At the DFT-r2SCAN level, β-gallium(III) selenide [Cc, No. 9] shows an electron effective mass at 13° from the normal to the ab plane of 0.17 mₑ, an effective mass mn* for electrons 13° away from the a axis of 0.21 mₑ and a conduction-band effective mass along b of 0.23 mₑ.
At the r²SCAN+rVV10 level, monoclinic Na2H2P2O7·6H2O [C2/c, No. 15] shows a conduction-band effective mass 12° off the bc-plane normal of 0.54 mₑ and a me* perpendicular to that axis of 0.52 mₑ.
According to r²SCAN+U, Cs3CeAc2O6 [C2/m] has a conduction-band effective mass along b of 0.49 mₑ, an effective mass mn* for electrons 4° away from the a axis of 0.51 mₑ and an electron effective mass at 4° from the normal to the ab plane of 0.68 mₑ.
At the r²SCAN+rVV10 level, triclinic C24H26N4O4 [P-1, No. 2] shows a conduction-band effective mass 19° off the bc-plane normal of 6.7 mₑ and a me* at 7° from [01−1] of 38 mₑ.
At the DFT-r2SCAN level, triclinic Gd2(C2O4)(HPO3)2·4H2O [P-1, No. 2] shows a me* at 4° from [011] of 9.3 mₑ and a conduction-band effective mass 5° off the bc-plane normal of 19 mₑ.
At the r²SCAN+rVV10 level, trigonal Pb2BaCs3Cl9 [P-3m1, No. 164] shows an in-plane electron effective mass m*ab of 0.55 mₑ and an electron effective mass along c of 0.90 mₑ.
At the r²SCAN+rVV10 level, triclinic InTlP2Se6 [P-1, No. 2] shows an electron effective mass at 15° from the normal to the ab plane of 0.52 mₑ, a me* at 15° from [1−10] of 0.66 mₑ and a me* at 8° from [110] of 0.95 mₑ.
According to DFT-r2SCAN, La2O2(SeO4) [C2/c] has an electron effective mass at 6° from the c axis of 0.66 mₑ, a conduction-band effective mass along b of 0.76 mₑ and a conduction-band effective mass 6° off the bc-plane normal of 0.90 mₑ.
At the r²SCAN+rVV10 level, triclinic C16H16F3NO4 [P-1, No. 2] shows an effective mass mn* for electrons 2° away from the a axis of 4.6 mₑ, a me* at 20° from the (010) plane normal of 14 mₑ and a me* at 16° from [01−1] of 28 mₑ.
At the DFT-r2SCAN level, K3AmO4 [P2/c] shows an electron effective mass at 5° from the c axis of 2.4 mₑ and a conduction-band effective mass 5° off the bc-plane normal of 14 mₑ.
At the DFT-r2SCAN level, RbZnBP2O8 [P-1] shows a me* at 7° from [111] of 0.54 mₑ, an electron effective mass at 18° from the b axis of 0.56 mₑ and a me* at 18° from [10−1] of 0.62 mₑ.
At the DFT-r2SCAN level, trigonal AlBeKH6 [P312, No. 149] shows an in-plane electron effective mass m*ab of 0.82 mₑ and an electron effective mass along c of 0.34 mₑ.
According to r²SCAN+rVV10, monoclinic YKCl4 [P2/c, No. 13] has a me* at 10° from [10−1] of 4.2 mₑ, a conduction-band effective mass along b of 5.8 mₑ and a me* at 9° from [101] of 9.0 mₑ.
According to DFT-r2SCAN, monoclinic IrSrF5 [C2/c, No. 15] has an electron effective mass along c of 0.51 mₑ and a conduction-band effective mass along b of 30 mₑ.
At the DFT-r2SCAN level, orthorhombic CdLiNaF4 [Imma, No. 74] shows a conduction-band effective mass along b of 0.59 mₑ, an electron effective mass along c of 0.64 mₑ and an effective electron mass in the a direction of 0.69 mₑ.
According to r²SCAN+rVV10, orthorhombic cesium cyclopentadienide (C5H5Cs) [Pnma, No. 62] has an effective electron mass in the a direction of 0.88 mₑ, a conduction-band effective mass along b of 1.2 mₑ and an electron effective mass along c of 3.0 mₑ.
At the DFT-r2SCAN level, Tl5SbO5 [Cmc21] shows an effective electron mass in the a direction of 0.66 mₑ, a conduction-band effective mass along b of 0.75 mₑ and an electron effective mass along c of 1.6 mₑ.
At the r²SCAN+rVV10 level, orthorhombic SrTl2SiO4 [Pmn21, No. 31] shows an effective electron mass in the a direction of 0.24 mₑ, an electron effective mass along c of 1.1 mₑ and a conduction-band effective mass along b of 1.1 mₑ.
At the r²SCAN+rVV10 level, monoclinic TiCuTlTe3 [P21/m, No. 11] shows a conduction-band effective mass along b of 0.39 mₑ, an effective mass mn* for electrons 16° away from the a axis of 1.9 mₑ and an electron effective mass at 16° from the normal to the ab plane of 4.7 mₑ.
At the DFT-r2SCAN level, tetragonal Ga2Ir4SrGe4 [I-42m, No. 121] shows an in-plane electron effective mass m*ab of 0.70 mₑ and an electron effective mass along c of 0.59 mₑ.
According to DFT-r2SCAN, orthorhombic strontium thioaluminate (SrAl2S4) [Cccm, No. 66] has a conduction-band effective mass along b of 0.52 mₑ, an effective electron mass in the a direction of 0.54 mₑ and an electron effective mass along c of 1.9 mₑ.
At the DFT-r2SCAN level, orthorhombic PbCaSr [Pnma, No. 62] shows a conduction-band effective mass along b of 0.11 mₑ, an electron effective mass along c of 0.64 mₑ and an effective electron mass in the a direction of 0.84 mₑ.
At the DFT-r2SCAN level, tetragonal strontium orthogermanate (Sr2GeO4) [I4/mmm, No. 139] shows an in-plane electron effective mass m*ab of 0.39 mₑ and an electron effective mass along c of 0.51 mₑ.
At the r²SCAN+rVV10 level, rhombohedral Nb6ZrCl18 [R-3, No. 148] shows an in-plane electron effective mass m*ab of 6.8 mₑ and an electron effective mass along c of 3.9 mₑ.
At the DFT-r2SCAN level, rhombohedral SnGa2SrO6 [R-3, No. 148] shows an in-plane electron effective mass m*ab of 0.33 mₑ and an electron effective mass along c of 0.46 mₑ.
According to r²SCAN+U+rVV10, CsSmMnBr6 [P312] has an in-plane electron effective mass m*ab of 0.99 mₑ and an electron effective mass along c of 3.6 mₑ.
According to r²SCAN+U, triclinic NbMnBiO5 [P-1, No. 2] has an effective electron mass m*e (∥ [11−1]) of 1.7 mₑ, a me* at 15° from [111] of 2.2 mₑ and a me* at 12° from [1−10] of 6.0 mₑ.
According to r²SCAN+rVV10, monoclinic C8H5LiO4 [P21/c, No. 14] has an effective mass mn* for electrons 24° away from the a axis of 3.0 mₑ, a conduction-band effective mass along b of 4.7 mₑ and a me* at 7° from [10−1] of 12 mₑ.
At the r²SCAN+rVV10 level, orthorhombic ZrTeS4 [Pmn21, No. 31] shows an effective electron mass in the a direction of 0.30 mₑ, a conduction-band effective mass along b of 0.47 mₑ and an electron effective mass along c of 6.3 mₑ.
According to DFT-r2SCAN, stannite copper magnesium tin selenide has an in-plane electron effective mass m*ab of 0.087 mₑ and an electron effective mass along c of 0.080 mₑ.
According to DFT-r2SCAN, sainfeldite (Ca5(HAsO4)2(AsO4)2·4H2O) has a me* at 9° from [101] of 0.51 mₑ, a conduction-band effective mass along b of 0.52 mₑ and a me* at 24° from [10−1] of 0.53 mₑ.
According to r²SCAN+U, triclinic Mo5Fe4CoSr10O30 [P1, No. 1] has a me* at 17° from [1−10] of 2.2 mₑ, a me* at 11° from [110] of 2.5 mₑ and an electron effective mass at 18° from the normal to the ab plane of 8.4 mₑ.